peroxide center from intrinsic hole trapping (q = +2) in amorphous indium-gallium-zinc oxide with a metal atom ratio of 1:1:2, within a few angstroms of a valence-band-edge oxygen atom, originally with zinc neighbors at 1.93, 1.97, 1.98 and 2.04 Å by DD-PBE0 (remark: a learned potential made the glass; not checked against measurements, and a related check on crystals missed; a single hole may be bound too weakly; one site in one model) => effective two-electron correlation energy (U_eff) -1.14 eV
monoclinic HfO2 in P2_1/c, #14, Hf-site Hg, total spin moment of 0 μB in the +2 charge state and 1 μB in the +1 charge state by r2SCAN meta-GGA (remark: the host also self-traps holes; such barriers missed their lab check, and real ones can be far lower) => ΔEb for hole capture, q = +1 (classical, from potential energy curves along the configuration coordinate) 0.08 eV, nonradiative hole capture barrier in the Marcus approximation, charge state +1 before capture 0.08 eV